Calculations on TiOF (P4/mmm) with r²SCAN+DMFT at 600 K with no U on the anions, paramagnetic yield a lowest plasmon energy ħω_p from DMFT (highest-conductivity or averaged polarization) of 2.79 eV.
With r²SCAN+DMFT at 600 K with no U on the anions, paramagnetic, we obtain for Ti2ON (#123) a lowest plasmon energy ħω_p from DMFT (highest-conductivity or averaged polarization) of 3.47 eV.
Calculations on YIr2O6 (#162) with r²SCAN+DMFT at 600 K with no U on the anions, paramagnetic (remark: as a metal, which may be false) yield a lowest plasmon energy ħω_p from DMFT (highest-conductivity or averaged polarization) of 1.35 eV.
Calculations on Ti4O5 (#85) (double counting: following, bands: r2scan, kelvin: 600, wavelength: 5000) with r²SCAN+DMFT at 600 K with no U on the anions, paramagnetic yield a lowest plasmon energy ħω_p from DMFT (highest-conductivity or averaged polarization) of 3.30 eV.